| Formula | Symmetry | Case | Functional | Result |
|---|---|---|---|---|
| BaZn2O3 | Immm | (010) surface | r²SCAN | surface energy 0.83 J/m2 |
| LaMg9Pd2 | I41/amd | - | r²SCAN | net magnetic moment 0.00 μB/atom |